crystal & space group & case & theory & result \\
\hline
SnNbZr2S6Te2 & Cm, no. 8 & - & rev-vdW-DF2 & density of states N(E) averaged over approximately EF ± 0.4 eV 0.299 states/eV per atom; ZrSnS3Te–ZrNbS3Te mixing energy (P3m1 endmembers as reference) -2.759 meV per atom \\
IrTiGe & P-62m, no. 189 & - & AM05 & density of states N(E) averaged over approximately EF ± 0.4 eV 0.721 states/eV per atom \\
Ru3NbTa2 & P4/mmm, no. 123 & Sn atom occupying a Nb lattice site (Sn_{Nb}), 1 out of 4 & DFT (PBEsol) & density of states N(E) averaged over approximately EF ± 0.4 eV 0.894 states/eV per atom \\
Nb14WPt & Cmmm & neutral Nb vacancy (site 3 of 6), 32-atom cell & N12 & density of states N(E) averaged over approximately EF ± 0.4 eV 1.093 states/eV per atom \\
Ti2ZrN4 & Cmcm, no. 63 & Ga atom occupying a Ti lattice site (Ga_{Ti}), 1 out of 12 & HSE06 hybrid DFT & density of states N(E) averaged over approximately EF ± 0.4 eV 0.094 states/eV per atom \\
Al5PdZr & P4/mmm, no. 123 & Zn atom occupying an Al lattice site (Zn_{Al}) (11-fold site), 1 out of 20 & mBEEF & density of states N(E) averaged over approximately EF ± 0.4 eV 0.350 states/eV per atom \\
Ni2Rh2AsP & P4mm, no. 99 & Ir atom occupying a Rh lattice site (Ir_{Rh}) (next to 1 P), 1 out of 8 & r2SCAN meta-GGA & density of states N(E) averaged over approximately EF ± 0.4 eV 0.208 states/eV per atom \\
Sn2Ag3Ni3 & Pmm2, no. 25 & neutral Sn vacancy (V_{Sn}) (site 2 of 2), cell size N_atoms = 32 & HISS & density of states N(E) averaged over approximately EF ± 0.4 eV 0.358 states/eV per atom \\